Computed values

crystal; space group; case; theory; remark; Δγ per 1% of sites (dilute random solution estimate) [mJ/m²]
Ru; P63/mmc; Ta on Ru's site at the I2 stacking fault on (0001); r2SCAN meta-GGA; this method missed its lab check; -14.5